Computed values

Al2O3 on Ga-terminated GaAs(001), mean line of the regular Ga atoms inside the GaAs in a stack by PBEsol on HSE06 geometries (remark: one small model of the interface) => standard deviation of the site-resolved initial-state Ga 2p XPS shifts 0.05 eV
gaseous In(SiMe3)Cl, name: chloro(trimethylsilyl)indium by ωB97M-V//ωB97X-D3(BJ) (remark: not checked against measurements) => adiabatic ionisation potential (AIP) for forming the rearranged cation 4.90 eV
gaseous SeOCl2, name: dichlorooxoselenium by r2SCAN-D4//ωB97X-D3(BJ) (remark: not checked against measurements) => vertical ionization potential 10.93 eV, first adiabatic ionization energy 10.76 eV, vertical EA 0.93 eV, E(neutral) − E(anion) at the anion's equilibrium geometry 4.14 eV
melt-quenched amorphous InGaZnO<sub>4</sub> (quench rate 270 K/ps), O atom (neighbours Ga at 1.82 Å (which has 4 O), In at 2.10 Å (5 O), In at 2.45 Å (6 O)), no defects, quench no. 4, restructured to lower energy, spectral broadening 1 eV, energy calibration based on the experimental peak position of ZnO by r2SCAN with a full core hole (remark: not checked against measurements; a learned potential made the glass) => σ<sub>peak</sub> (O K-edge absorption, 1st of 4 peaks) 0.76 Mb, absolute height of the 2nd of 4 peaks in the oxygen K-edge absorption spectrum 0.80 Mb, O K-edge XANES peak cross-section (peak 3 of 4) 0.83 Mb, O K-edge XAS peak cross-section (peak 4 of 4) 0.37 Mb
Mo(C<sub>6</sub>H<sub>6</sub>)<sub>2</sub> adsorbed on the hydroxylated monoclinic HfO<sub>2</sub> (-111) surface (2.3 terminal OH/nm² and 2.3 bridging OH/nm²), coverage 0.76 × 10¹⁴ cm⁻², molecular state by r2SCAN+rVV10 (remark: not checked against measurements) => E<sub>ads</sub> (negative for stable adsorption) -0.84 eV
amorphous oxide with a metal composition of In:Ga:Zn = 1:1:2, O atom (neighbours Zn at 1.95 Å (which has 4 O), Zn at 2.04 Å (4 O), In at 2.05 Å (5 O), In at 2.14 Å (6 O)), undefected host, quenched structure no. 1, broadening width 1 eV, energies corrected to reproduce the experimental peak in ZnO by r2SCAN with a full core hole (remark: such values missed their lab check; a learned potential made the glass) => onset energy of the oxygen K-edge NEXAFS spectrum at the 0.25 Mb level 531.58 eV, O K-edge XAS centroid (528–548 eV) 538.86 eV, O K-edge XANES peak energy (peak 1 of 4) 534.2 eV, O K-edge XAS peak position (peak 2 of 4) 538.4 eV, O K-edge photoabsorption peak location (no. 3 of 4) 541.2 eV, location of the 4th of 4 maxima in the O K-edge absorption cross-section 546.3 eV
free-standing (112) slab of tetragonal (P42/nmc) ZrO<sub>2</sub> with 8 cation layers, indices based on a 3.6 × 3.6 × 5.2 Å unit cell, F substituted for 2 O per 37 Å² on each face, 2 F per O removed by r2SCAN+rVV10 (remark: not checked against measurements) => expansion (+) or contraction (−) of the 1–2 cation layer spacing relative to bulk (numbering starts at the outermost layer, both faces averaged) -3.8 %, expansion (+) or contraction (−) of the 2–3 cation layer spacing relative to bulk (numbering starts at the outermost layer, both faces averaged) 3.3 %, expansion (+) or contraction (−) of the 3–4 cation layer spacing relative to bulk (numbering starts at the outermost layer, both faces averaged) -0.1 %, expansion (+) or contraction (−) of the 4–5 cation layer spacing relative to bulk (numbering starts at the outermost layer, both faces averaged) 1.0 %
gas-phase ligand exchange Ru(C2H5)Cp(CO)2 + SiH2Cl2 → RuCpCl(CO)2 + SiH2ClCH2CH3 by transition-state theory with Eckart tunneling on r2SCAN-D4//ωB97X-D3(BJ) (remark: not checked against measurements; part of the path wasn't followed, so the barrier may be higher) => log10 k<sub>HPL</sub> at 100 °C (k in cm³/molecule/s) -34.3, log10 k<sub>HPL</sub> at 200 °C (k in cm³/molecule/s) -30.3, log10 k<sub>HPL</sub> at 300 °C (k in cm³/molecule/s) -27.6, log10 k<sub>HPL</sub> at 400 °C (k in cm³/molecule/s) -25.8
cubic As1 Ga1 [F-43m, #216], Ga on As's site at the Ga core of the 30° Shockley partial, Burgers vector 1/6⟨112⟩, line along ⟨110⟩, glide plane (111), core structure: glide set, with its core atoms paired along the line, one defect per 16.0 Å of line by HSE06 on r2SCAN geometries (remark: the same calculation in r2SCAN missed its lab check in Si) => segregation energy from the bulk (charge state -1) to the dislocation core (charge state 0), Fermi level at mid-gap, sign chosen so that positive means attraction 0.87 eV, defect–dislocation interaction energy at defect charge q = 0, with attraction counted as positive 1.22 eV, defect–dislocation interaction energy at defect charge q = -1, with attraction counted as positive 0.46 eV, defect–dislocation interaction energy at defect charge q = -2, with attraction counted as positive 0.24 eV
surface dissociation step CH<sub>3</sub>CH<sub>2</sub>CH<sub>2</sub>* + * → CH<sub>3</sub>CHCH<sub>2</sub>* + H* on Co/Si-terminated CoSi(100) by harmonic transition-state theory on r2SCAN+rVV10//rev-vdW-DF2 (remark: the same calculation in rev-vdW-DF2 missed its lab check on barriers; the slab's lower magnetic state isn't used) => log10 of the forward rate constant in s⁻¹ at 200 °C 5.8, log10 of the forward rate constant in s⁻¹ at 300 °C 7.1, log10 of the forward rate constant in s⁻¹ at 400 °C 8.1, 300 °C reverse rate constant per site at unit coverages, log10(k/s⁻¹) 7.9
amorphous Ga-Zn mixed oxide with a molar Ga-to-Zn ratio of 1:2, Zn atom (bonded to 4 O; 3.47 Å from the defect) at interstitial H (charge +1; as a hydroxyl; nearest metals Zn at 2.5 Å, Zn at 2.5 Å, Zn at 2.7 Å, Zn at 2.9 Å and Zn at 3.2 Å) by r2SCAN meta-GGA (remark: not checked against measurements; a learned potential made the glass; includes a lasting rearrangement of the glass; without the cell's charged background, about 0.2 eV higher per unit of positive charge; with the core hole its sign may differ) => Zn 1s binding energy shift in the initial-state approximation, relative to the Zn mean in the pristine film -0.14 eV, defect-induced initial-state shift in the Zn 1s binding energy of the same atom -0.04 eV
bare Pt(111), reaction [C2H3O2]* + MoCl5 → Cl* + [C2H3O2]MoCl4* at a full inhibitor layer of acetic acid (bound by AcOH → C2H3O2* + ½ H2; 7.2 per nm²), 1.67 nm² cell by optB88-vdW//r2SCAN+rVV10 (remark: not checked against measurements; an unconfirmed saddle) => E<sub>TS</sub> − E(separated reactants) 1.32 eV
amorphous oxide with a metal composition of In:Ga:Zn = 4:1:1, Ga atom (bonded to 4 O; 3.91 Å from the defect) at interstitial H (charge -1; as a hydroxyl; nearest metals In at 2.4 Å, In at 2.4 Å, In at 2.5 Å, In at 2.9 Å and Ga at 3.0 Å) by LAK on r2SCAN geometries (remark: such values missed their lab check; a learned potential made the glass; metals trap two of the electrons, and in HSE06 such forms are almost never as stable as charge +1; includes a lasting rearrangement of the glass) => quadrupole interaction constant C_Q of the ⁷¹Ga nucleus 17.4 MHz
surface decomposition of CH<sub>3</sub>NH* to CH<sub>2</sub>NH* + H* on the Si termination of CoSi<sub>2</sub>(111) by r2SCAN+rVV10//rev-vdW-DF2 (remark: the same calculation in rev-vdW-DF2 missed its lab check) => energy barrier for the surface reaction from the adsorbed initial state 1.54 eV
gas-phase dissociative electron attachment e⁻ + GaMe2(dmae) → GaMe(dmae) + CH3⁻, dmae: 2-dimethylaminoethoxo by B2GP-PLYP-D3(BJ)//ωB97X-D3(BJ) (remark: not checked against measurements) => thermodynamic threshold (T = 0 K) 3.32 eV
3C-SiC [F-43m], Li on Si's site, neutral, 3 unpaired electrons by PBEsol (partly with r2SCAN force constants) + T-matrix and Boltzmann transport (remark: the same calculation in r2SCAN missed its lab check; leaves out scattering by the defect's spin or reorientation; may not be converged in the phonon mesh; the change in the bonds probably reaches beyond the atoms calculated; from a small supercell, whose images affect the defect strongly) => κ<sub>ph</sub> (T = 300 K, n<sub>def</sub> = 1 × 10¹⁷ cm⁻³) 482 W/(m·K), lattice thermal conductivity κ<sub>L</sub> (300 K, 1e18 defects/cm³) 471 W/(m·K), phononic thermal conductivity at 300 K with 1 × 10¹⁹ defects per cubic centimetre 395 W/(m·K), lattice thermal conductivity (LTC) with 1 × 10^20 defects/cm^3 at T = 300 K 212 W/(m·K)